DFT results

OH-terminated α-cristobalite SiO$_2$(101) with 4.9 single Si-OH groups per nm², band of the O-H stretch of weakly hydrogen-bonded OH bonded to Hf and Si (one mode per cell) at the reacting site after the step Hf-O-H* + HfCl4 → Hf-O-HfCl3* + HCl (earlier: HfCl4 binds at O-H and loses Cl as HCl, then H2O replaces the grafted group's Cl with OH, releasing HCl (three times)), A$_{cell}$ = 1.6 nm²; r²SCAN+rVV10 (remark: the product may have lower forms); average bond length for the stretching mode 0.979 Å; Cartesian IFC between the bonded atoms in the bond direction 42.9 eV/Å²; H···O hydrogen bond distance 2.30 Å